Computed values

[r²SCAN] monoclinic Ge1 In1 Te3(010) surface [P2_1/m], 4.2-Å-thick slab: work function = 5.40 eV
[LDA] AsSeCl, neutral Cl vacancy in a sheet, 36-atom cell (remark: doubtful: the smearing may have much effect on the result): work function = 5.36 eV